Simulation summary

HSE06 fit to orders, Monte Carlo predicts that MnLiAs in P4/nmm, tetragonal (transition: Néel) has a Néel temperature from HSE06 energy mapping of 601 K. Measurements on MnLiAs (P4/nmm) find a Néel temperature of 374 K.

DFT (r2SCAN) predicts that a (2-1-13) slab of Fe8Si in R-3, rhombohedral has a surface energy of 2.44 J/m².

r2SCAN+U predicts that BaSrTiF6 in P21/m has a max. atomic moment of 1.37 μB, a saturation magnetization of 0.00 T and a lowest energy among non-FM spin configurations, referenced to FM of -2 meV per magnetic atom.

hybrid DFT (HSE06) gives Li7Mn9Rh7O32 in R3m (element: Li) an average binding energy per Li atom of 4.82 eV, a V_avg for 100% Li extraction of 4.82 V, a volume expansion on Li insertion, relative to the empty host of -0.1 % and a calculated band gap after complete Li removal of 1.36 eV.